DFT results

We ran rev-vdW-DF2 on CH3N(CH3)CHC adsorbed on NiAl(110) exposing both Al and Ni atoms and found that its shortest bond from adsorbate C to surface Ni is 1.92 Å, its shortest bond from adsorbate C to surface Al is 1.96 Å, its shortest bond from adsorbate N to surface Al is 2.11 Å, its C-C bond length within the adsorbate is 1.39 Å and its longest C-N bond length within the adsorbate is 1.49 Å.
We ran rev-vdW-DF2 on cyclo[CH2CH2CH2CH2CH] adsorbed on δ-phase Ni2Si(100) with Ni termination (axes b < a < c) and found that its shortest bond from adsorbate C to surface Ni is 2.00 Å, its shortest bond from adsorbate H to surface Ni is 1.70 Å, its longest C-C bond length within the adsorbate is 1.54 Å and its C-H bond length within the adsorbate is 1.20 Å.
When CH3C(CH2)NC on Ni(111) is calculated with rev-vdW-DF2, the shortest bond from adsorbate C to surface Ni is 1.85 Å, the shortest bond from adsorbate N to surface Ni is 2.19 Å, the longest C-N bond length within the adsorbate is 1.41 Å and the longest C-C bond length within the adsorbate is 1.50 Å.
When dicobalt hexacarbonyl tert-butylacetylene adsorbed on bare NiSi(010), in the setting Pnma, whose b is the shortest axis (intact molecule, surface coverage 0.44 nm^-2) is calculated with rev-vdW-DF2 (remark: partly dissociated, with a bond stretched by over 18%; the thin slab distorts; the surface is metastable, as it has a lower form; a bond of the surface opens), the shortest bond from adsorbate C to surface Ni is 1.87 Å.